BEEF-vdW on rescaled rev-vdW-DF2 geometries gives inward diffusion of Cl at the Si-terminated TaSi2(10-12) surface (1.0 Cl atoms/nm², from its most stable site up to 2.15 Å deep to that 2.15 to 4.3 Å deep) (remark: not checked against measurements; a host atom moved far off its site; metastable, as a structure with a displaced host atom lies over 1 eV lower; the saddle leads to a state with a displaced host atom; not the effective barrier, as the route passes a lower minimum that would trap the atom) a transition-state energy relative to the initial state, excluding zero-point energy of 1.43 eV.
RPBE on rescaled rev-vdW-DF2 geometries gives outward hopping of Si at the Al termination of Al3Ti(110) (1.4 Si atoms/nm², from the lowest-energy site at a depth of 2.15–5 Å to the lowest-energy site within 2.15 Å below the surface) (remark: not checked against measurements; metastable, as a structure with a displaced host atom lies over 1 eV lower; the saddle leads to a state with a displaced host atom; not the effective barrier, as the route passes a lower minimum that would trap the atom) a transition-state energy relative to the initial state, excluding zero-point energy of 0.77 eV.
BEEF-vdW on rescaled rev-vdW-DF2 geometries predicts that outdiffusion of atomic oxygen at the cobalt/silicon-terminated CoSi2(110) surface (surface coverage of 9.9 O atoms per nm², 8 per supercell, most weakly adsorbed atom going from its most favorable site no deeper than 2.15 Å to its most favorable surface site, the rest left on the surface) (remark: not checked against measurements; metastable, as a structure with a displaced host atom lies lower; a lower minimum on the inner side makes the barrier from there higher; the saddle leads to a state with a displaced host atom; not the effective barrier, as the route passes a lower minimum that would trap the atom) has a transition-state energy relative to the initial state, excluding zero-point energy of 0.90 eV.